crystal & case & theory & remark & result \\
\hline
low-density non-crystalline InGaZnO4 (mass density 4.75 g/cm³) & O atom (neighbours Ga at 2.01 Å (which has 4 O), Zn at 2.05 Å (4 O), Zn at 2.06 Å (4 O), In at 2.23 Å (6 O); 2.28 Å from the defect) at an O vacancy (charge +2; the missing O was bonded to 2 Ga and 2 Zn; nearest metals Ga at 1.7 Å, Zn at 2.1 Å, Ga at 2.5 Å, Zn at 2.7 Å and Ga at 3.1 Å) & r²SCAN with a full core hole & such values missed their lab check; a learned potential made the glass; includes a lasting rearrangement of the glass & shift of the onset of the O K-edge absorption (relative to the same atom without the defect) 0.48 eV; shift of the centroid of the O K-edge absorption (relative to the same atom without the defect) -0.43 eV \\
amorphous Ga-Zn-O with Ga:Zn = 1:2 & O atom (of a hydroxyl; neighbours Zn at 1.87 Å (which has 4 O), Zn at 1.93 Å (4 O); H at 0.972 Å; 0.97 Å from the defect) at interstitial H (charge +1; as a hydroxyl; nearest metals Zn at 2.4 Å, Zn at 2.5 Å, Ga at 2.6 Å, Zn at 2.7 Å and Ga at 3.4 Å) & r²SCAN with half a core hole & such values missed their lab check; a learned potential made the glass; includes a lasting rearrangement of the glass & shift of the onset of the O K-edge absorption (relative to the same atom without the defect) 2.53 eV; shift of the centroid of the O K-edge absorption (relative to the same atom without the defect) 1.34 eV \\
amorphous mixed oxide of indium, gallium and zinc in the atomic proportions 3:2:1 & O atom (of those within 4 Å) whose 1s level changes most at an O vacancy (charge +2) & r²SCAN with a full core hole & such values missed their lab check; a learned potential made the glass; some sites aren't minima in HSE06; some sites include a lasting rearrangement of the glass & shift of the onset of the O K-edge absorption (relative to the same atom without the defect, mean over the 3 sites where it's bonded to 3 In) -0.79 eV; shift of the onset of the O K-edge absorption (relative to the same atom without the defect, mean over the 4 sites where it's bonded to 3 In and 1 Ga) 0.04 eV; shift of the onset of the O K-edge absorption (relative to the same atom without the defect, mean over the 3 sites where it's bonded to 4 In) -0.48 eV; shift of the onset of the O K-edge absorption (relative to the same atom without the defect, mean over the 3 sites where it's bonded to 1 In and 2 Ga) -0.10 eV; shift of the onset of the O K-edge absorption (relative to the same atom without the defect, mean over the 5 sites where it's bonded to 1 In, 1 Ga and 1 Zn) 0.05 eV; shift of the onset of the O K-edge absorption (relative to the same atom without the defect, mean over the 3 sites where it's bonded to 1 In, 1 Ga and 2 Zn) -0.33 eV \\
amorphous Ga2O3 & O atom (of those within 4 Å) whose 1s level changes most at an O vacancy (charge +2) & LAK with a full core hole on r²SCAN geometries & such values missed their lab check; a learned potential made the glass; some sites aren't minima in HSE06; some sites include a lasting rearrangement of the glass & shift of the onset of the O K-edge absorption (relative to the same atom without the defect, mean over 39 sites) -0.04 eV; shift of the onset of the O K-edge absorption (relative to the same atom without the defect, lowest of 39 sites) -2.58 eV; shift of the onset of the O K-edge absorption (relative to the same atom without the defect, highest of 39 sites) 0.95 eV; scatter (1σ) of the shift of the onset of the O K-edge absorption (over 39 sites) 0.62 eV; shift of the onset of the O K-edge absorption (relative to the same atom without the defect, mean over the 34 sites where it's bonded to 3 Ga) 0.09 eV; shift of the onset of the O K-edge absorption (relative to the same atom without the defect, mean over the 3 sites where it's bonded to 4 Ga) -0.45 eV \\
amorphous mixed oxide of indium, gallium and zinc in the atomic proportions 2:1:2 & hydroxyl's O at interstitial H (charge +1) & LAK with a full core hole on r²SCAN geometries & such values missed their lab check; a learned potential made the glass; some sites aren't minima in HSE06; some sites include a lasting rearrangement of the glass & shift of the onset of the O K-edge absorption (relative to the same atom without the defect, mean over 28 sites) 1.83 eV; shift of the onset of the O K-edge absorption (relative to the same atom without the defect, lowest of 28 sites) 0.99 eV; shift of the onset of the O K-edge absorption (relative to the same atom without the defect, highest of 28 sites) 2.65 eV; scatter (1σ) of the shift of the onset of the O K-edge absorption (over 28 sites) 0.45 eV; shift of the onset of the O K-edge absorption (relative to the same atom without the defect, mean over the 4 sites where it's bonded to 2 In) 1.91 eV; shift of the onset of the O K-edge absorption (relative to the same atom without the defect, mean over the 3 sites where it's bonded to 2 In and 1 Ga) 1.83 eV \\
amorphous In-Zn-O with In:Zn = 5:1 & O atom (of a hydroxyl; neighbours Zn at 2.04 Å (which has 4 O), In at 2.25 Å (6 O), In at 2.37 Å (6 O); H at 0.969 Å; 0.97 Å from the defect) at interstitial H (charge +1; as a hydroxyl; nearest metals Zn at 2.3 Å, Zn at 2.3 Å, In at 2.5 Å, In at 2.6 Å and In at 2.7 Å) & r²SCAN with half a core hole & such values missed their lab check; a learned potential made the glass & shift of the onset of the O K-edge absorption (relative to the same atom without the defect) 2.34 eV; shift of the centroid of the O K-edge absorption (relative to the same atom without the defect) 1.37 eV \\
amorphous In-Ga-O with In:Ga = 1:5 & O atom (of a hydroxyl; neighbours Ga at 1.91 Å (which has 4 O), Ga at 1.95 Å (5 O); H at 0.992 Å; 0.99 Å from the defect) at interstitial H (charge +1; as a hydroxyl; nearest metals Ga at 2.3 Å, Ga at 2.5 Å, Ga at 2.6 Å, Ga at 2.7 Å and Ga at 2.9 Å) & r²SCAN with a full core hole & such values missed their lab check; a learned potential made the glass & shift of the onset of the O K-edge absorption (relative to the same atom without the defect) 1.62 eV; shift of the centroid of the O K-edge absorption (relative to the same atom without the defect) 0.75 eV \\
amorphous mixed oxide of indium, gallium and zinc in the atomic proportions 1:4:1 & O atom (neighbours Ga at 1.85 Å (which has 4 O), Ga at 1.87 Å (4 O), Ga at 1.91 Å (5 O); 2.41 Å from the defect) at an O vacancy (charge +2; the missing O was bonded to 1 In and 3 Ga; nearest metals Ga at 2.1 Å, Ga at 2.2 Å, Ga at 2.3 Å, In at 2.5 Å and Ga at 3.1 Å) & LAK with a full core hole on r²SCAN geometries & such values missed their lab check; a learned potential made the glass; includes a lasting rearrangement of the glass & shift of the onset of the O K-edge absorption (relative to the same atom without the defect) 0.15 eV; shift of the centroid of the O K-edge absorption (relative to the same atom without the defect) -0.25 eV \\
amorphous In-Ga-Zn oxide (In:Ga:Zn = 5:1:6) & O atom (neighbours Ga at 1.86 Å (which has 4 O), In at 2.13 Å (4 O), In at 2.19 Å (5 O); 1.49 Å from the defect) at an O vacancy (charge +2; the missing O was bonded to 2 In and 1 Ga; nearest metals Ga at 1.8 Å, In at 2.4 Å, In at 2.6 Å, Zn at 3.2 Å and In at 3.5 Å) & r²SCAN with half a core hole & such values missed their lab check; a learned potential made the glass & shift of the onset of the O K-edge absorption (relative to the same atom without the defect) 0.35 eV; shift of the centroid of the O K-edge absorption (relative to the same atom without the defect) -0.34 eV \\
amorphous In-Ga-O with In:Ga = 1:2 & hydroxyl's O at interstitial H (charge +1) & r²SCAN with a full core hole & such values missed their lab check; a learned potential made the glass; some sites aren't minima in HSE06; some sites include a lasting rearrangement of the glass & shift of the onset of the O K-edge absorption (relative to the same atom without the defect, highest of 32 sites) 2.80 eV; scatter (1σ) of the shift of the onset of the O K-edge absorption (over 32 sites) 0.45 eV; shift of the onset of the O K-edge absorption (relative to the same atom without the defect, mean over the 7 sites where it's bonded to 2 Ga) 1.83 eV; shift of the onset of the O K-edge absorption (relative to the same atom without the defect, mean over the 7 sites where it's bonded to 2 In and 1 Ga) 1.82 eV; shift of the onset of the O K-edge absorption (relative to the same atom without the defect, mean over the 10 sites where it's bonded to 1 In and 1 Ga) 1.69 eV; shift of the onset of the O K-edge absorption (relative to the same atom without the defect, mean over the 4 sites where it's bonded to 1 In and 2 Ga) 1.76 eV \\
amorphous In-Zn oxide (In:Zn = 2:1) & O atom (neighbours Zn at 2.03 Å (which has 4 O), Zn at 2.08 Å (4 O), In at 2.09 Å (5 O), In at 2.17 Å (5 O); 3.36 Å from the defect) at an O vacancy (charge +2; the missing O was bonded to 3 In; nearest metals In at 2.0 Å, In at 2.3 Å, Zn at 3.3 Å, In at 3.3 Å and In at 3.6 Å) & r²SCAN with half a core hole & such values missed their lab check; a learned potential made the glass; the structure isn't a minimum in HSE06; includes a lasting rearrangement of the glass & shift of the onset of the O K-edge absorption (relative to the same atom without the defect) -0.25 eV; shift of the centroid of the O K-edge absorption (relative to the same atom without the defect) 0.39 eV \\
amorphous In-Zn-O with In:Zn = 1:5 & O atom (neighbours Zn at 2.07 Å (which has 3 O), Zn at 2.11 Å (5 O), Zn at 2.11 Å (4 O), Zn at 2.14 Å (4 O), In at 2.24 Å (6 O); 2.58 Å from the defect) at an O vacancy (charge 0; the missing O was bonded to 4 Zn; nearest metals Zn at 1.7 Å, Zn at 1.7 Å, Zn at 1.8 Å, Zn at 2.4 Å and Zn at 3.2 Å) & r²SCAN with half a core hole & such values missed their lab check; a learned potential made the glass & shift of the onset of the O K-edge absorption (relative to the same atom without the defect) -0.37 eV; shift of the centroid of the O K-edge absorption (relative to the same atom without the defect) -0.33 eV \\
amorphous In-Ga oxide (In:Ga = 2:1) & O atom (neighbours Ga at 1.87 Å (which has 4 O), Ga at 1.88 Å (4 O), In at 2.15 Å (5 O); 1.97 Å from the defect) at an O vacancy (charge 0; the missing O was bonded to 3 In and 1 Ga; nearest metals In at 1.7 Å, In at 2.0 Å, Ga at 2.2 Å, In at 2.7 Å and Ga at 3.3 Å) & r²SCAN with a full core hole & such values missed their lab check; a learned potential made the glass; includes a lasting rearrangement of the glass & shift of the onset of the O K-edge absorption (relative to the same atom without the defect) 0.45 eV; shift of the centroid of the O K-edge absorption (relative to the same atom without the defect) 0.06 eV \\
amorphous mixed oxide of indium, gallium and zinc in the atomic proportions 2:1:3 & O atom (neighbours Ga at 1.86 Å (which has 4 O), Zn at 2.10 Å (4 O), Zn at 2.19 Å (4 O), In at 2.19 Å (5 O); 2.37 Å from the defect) at an O vacancy (charge 0; the missing O was bonded to 2 In, 1 Ga and 1 Zn; nearest metals In at 1.9 Å, In at 2.2 Å, Ga at 2.4 Å, Zn at 3.0 Å and Zn at 3.4 Å) & r²SCAN with a full core hole & such values missed their lab check; a learned potential made the glass; includes a lasting rearrangement of the glass & shift of the onset of the O K-edge absorption (relative to the same atom without the defect) -0.59 eV; shift of the centroid of the O K-edge absorption (relative to the same atom without the defect) -0.32 eV \\
amorphous Ga-Zn-O with Ga:Zn = 5:1 & O atom (of a hydroxyl; neighbours Ga at 1.83 Å (which has 4 O), Ga at 2.06 Å (5 O); H at 0.973 Å; 0.97 Å from the defect) at interstitial H (charge +1; as a hydroxyl; nearest metals Ga at 2.4 Å, Zn at 2.6 Å, Ga at 2.6 Å, Zn at 3.1 Å and Ga at 3.1 Å) & r²SCAN with half a core hole & such values missed their lab check; a learned potential made the glass; includes a lasting rearrangement of the glass & shift of the onset of the O K-edge absorption (relative to the same atom without the defect) 1.67 eV; shift of the centroid of the O K-edge absorption (relative to the same atom without the defect) 1.44 eV \\
amorphous In-Ga oxide (In:Ga = 1:1) & O atom (neighbours Ga at 1.86 Å (which has 5 O), In at 2.07 Å (4 O), In at 2.16 Å (5 O); 2.78 Å from the defect) at an O vacancy (charge 0; the missing O was bonded to 3 In and 1 Ga; nearest metals Ga at 1.6 Å, In at 2.1 Å, In at 2.3 Å, In at 2.6 Å and In at 3.2 Å) & r²SCAN with a full core hole & such values missed their lab check; a learned potential made the glass & shift of the onset of the O K-edge absorption (relative to the same atom without the defect) -0.09 eV; shift of the centroid of the O K-edge absorption (relative to the same atom without the defect) -0.13 eV \\
amorphous mixed oxide of indium, gallium and zinc in the atomic proportions 2:3:1 & O atom (neighbours Zn at 1.96 Å (which has 4 O), In at 2.06 Å (5 O), In at 2.10 Å (5 O); 2.63 Å from the defect) at an O vacancy (charge 0; the missing O was bonded to 2 Ga and 1 Zn; nearest metals Ga at 1.5 Å, Zn at 1.8 Å, In at 2.5 Å, Ga at 3.0 Å and Zn at 3.2 Å) & r²SCAN with half a core hole & such values missed their lab check; a learned potential made the glass & shift of the onset of the O K-edge absorption (relative to the same atom without the defect) -0.85 eV; shift of the centroid of the O K-edge absorption (relative to the same atom without the defect) -0.30 eV \\
amorphous mixed oxide of indium, gallium and zinc in the atomic proportions 1:1:2 & O atom (of a hydroxyl; neighbours Zn at 1.96 Å (which has 4 O), Zn at 2.00 Å (5 O), In at 2.29 Å (6 O); H at 1.020 Å; 1.02 Å from the defect) at interstitial H (charge +1; as a hydroxyl; nearest metals Zn at 2.4 Å, Zn at 2.4 Å, Zn at 2.5 Å, In at 2.7 Å and Zn at 2.8 Å) & LAK with a full core hole on r²SCAN geometries & such values missed their lab check; a learned potential made the glass; includes a lasting rearrangement of the glass & shift of the onset of the O K-edge absorption (relative to the same atom without the defect) 1.57 eV; shift of the centroid of the O K-edge absorption (relative to the same atom without the defect) 1.13 eV \\
amorphous In-Zn oxide (In:Zn = 1:3) & O atom (of a hydroxyl; neighbours Zn at 1.94 Å (which has 4 O), In at 2.06 Å (6 O); H at 0.999 Å; 1.0 Å from the defect) at interstitial H (charge +1; as a hydroxyl; nearest metals Zn at 2.3 Å, Zn at 2.5 Å, In at 2.6 Å, In at 2.9 Å and Zn at 2.9 Å) & LAK with a full core hole on r²SCAN geometries & such values missed their lab check; a learned potential made the glass; includes a lasting rearrangement of the glass & shift of the onset of the O K-edge absorption (relative to the same atom without the defect) 1.92 eV; shift of the centroid of the O K-edge absorption (relative to the same atom without the defect) 1.05 eV \\
amorphous Ga-Zn-O with Ga:Zn = 1:5 & O atom (neighbours Zn at 1.91 Å (which has 4 O), Zn at 1.99 Å (4 O), Zn at 2.02 Å (5 O), Zn at 2.03 Å (4 O); 3.3 Å from the defect) at an O vacancy (charge 0; the missing O was bonded to 2 Ga and 1 Zn; nearest metals Ga at 1.3 Å, Ga at 1.5 Å, Zn at 2.6 Å, Zn at 3.1 Å and Zn at 3.1 Å) & LAK with a full core hole on r²SCAN geometries & such values missed their lab check; a learned potential made the glass & shift of the onset of the O K-edge absorption (relative to the same atom without the defect) -0.12 eV; shift of the centroid of the O K-edge absorption (relative to the same atom without the defect) 0.29 eV \\
amorphous In2O3 & O atom (neighbours In at 2.07 Å (which has 4 O), In at 2.11 Å (5 O), In at 2.14 Å (5 O); 2.1 Å from the defect) at an O vacancy (charge +2; the missing O was bonded to 4 In; nearest metals In at 2.2 Å, In at 2.6 Å, In at 2.7 Å, In at 2.8 Å and In at 3.6 Å) & r²SCAN with a full core hole & such values missed their lab check; a learned potential made the glass; includes a lasting rearrangement of the glass & shift of the onset of the O K-edge absorption (relative to the same atom without the defect) 0.22 eV; shift of the centroid of the O K-edge absorption (relative to the same atom without the defect) -0.20 eV \\
amorphous mixed oxide of indium, gallium and zinc in the atomic proportions 2:1:1 & O atom (neighbours Ga at 1.85 Å (which has 4 O), Zn at 1.99 Å (4 O), In at 2.07 Å (4 O); 2.1 Å from the defect) at an O vacancy (charge +2; the missing O was bonded to 2 In and 1 Zn; nearest metals In at 2.5 Å, In at 2.5 Å, Zn at 2.6 Å, Ga at 2.7 Å and Ga at 3.4 Å) & r²SCAN with half a core hole & such values missed their lab check; a learned potential made the glass & shift of the onset of the O K-edge absorption (relative to the same atom without the defect) -0.02 eV; shift of the centroid of the O K-edge absorption (relative to the same atom without the defect) 0.26 eV \\
amorphous In-Ga-Zn oxide (In:Ga:Zn = 1:1:4) & O atom (neighbours Ga at 1.90 Å (which has 4 O), Ga at 1.93 Å (4 O), Zn at 2.04 Å (4 O), In at 2.33 Å (5 O); 3.16 Å from the defect) at an O vacancy (charge 0; the missing O was bonded to 2 In and 2 Zn; nearest metals In at 1.5 Å, Zn at 1.8 Å, Zn at 2.2 Å, Ga at 3.0 Å and In at 3.1 Å) & r²SCAN with half a core hole & such values missed their lab check; a learned potential made the glass & shift of the onset of the O K-edge absorption (relative to the same atom without the defect) 0.82 eV; shift of the centroid of the O K-edge absorption (relative to the same atom without the defect) 0.45 eV \\
amorphous Ga-Zn-O with Ga:Zn = 1:1 & O atom (neighbours Zn at 1.89 Å (which has 3 O), Zn at 1.91 Å (3 O), Zn at 1.95 Å (4 O), Zn at 2.13 Å (4 O); 2.73 Å from the defect) at an O vacancy (charge +2; the missing O was bonded to 1 Ga and 2 Zn; nearest metals Ga at 2.3 Å, Zn at 2.4 Å, Zn at 2.9 Å, Ga at 2.9 Å and Ga at 3.1 Å) & LAK with a full core hole on r²SCAN geometries & such values missed their lab check; a learned potential made the glass & shift of the onset of the O K-edge absorption (relative to the same atom without the defect) -0.16 eV; shift of the centroid of the O K-edge absorption (relative to the same atom without the defect) -0.07 eV \\
amorphous Ga-Zn-O with Ga:Zn = 2:1 & O atom (neighbours Ga at 1.85 Å (which has 4 O), Ga at 1.87 Å (4 O), Ga at 1.92 Å (4 O); 3.99 Å from the defect) at an O vacancy (charge +2; the missing O was bonded to 2 Ga and 1 Zn; nearest metals Ga at 2.1 Å, Zn at 2.1 Å, Ga at 2.5 Å, Zn at 2.8 Å and Ga at 3.1 Å) & r²SCAN with half a core hole & such values missed their lab check; a learned potential made the glass; includes a lasting rearrangement of the glass & shift of the onset of the O K-edge absorption (relative to the same atom without the defect) 0.57 eV; shift of the centroid of the O K-edge absorption (relative to the same atom without the defect) 0.08 eV \\
amorphous mixed oxide of indium, gallium and zinc in the atomic proportions 3:1:2 & O atom (of those within 4 Å) whose 1s level changes most at an O vacancy (charge +2) & LAK with a full core hole on r²SCAN geometries & such values missed their lab check; a learned potential made the glass; some sites aren't minima in HSE06; some sites include a lasting rearrangement of the glass & shift of the onset of the O K-edge absorption (relative to the same atom without the defect, highest of 29 sites) 0.58 eV; scatter (1σ) of the shift of the onset of the O K-edge absorption (over 29 sites) 0.45 eV; shift of the onset of the O K-edge absorption (relative to the same atom without the defect, mean over the 6 sites where it's bonded to 2 In, 1 Ga and 1 Zn) -0.15 eV; shift of the onset of the O K-edge absorption (relative to the same atom without the defect, mean over the 5 sites where it's bonded to 2 In and 2 Zn) -0.16 eV; shift of the onset of the O K-edge absorption (relative to the same atom without the defect, mean over the 3 sites where it's bonded to 3 In) -0.37 eV; shift of the onset of the O K-edge absorption (relative to the same atom without the defect, mean over the 3 sites where it's bonded to 1 In, 1 Ga and 1 Zn) -0.38 eV \\